Computed values

r2SCAN+D3(BJ) predicts that C5H4N2Se2 (space group P21/m) has a volume of 12 Å³ per atom. LDA gives tetragonal Sr2CdAl7 (space group P-4m2) (remark: doubtful: it includes the strain energy of another functional's geometry) a formation energy of -0.3 eV per atom.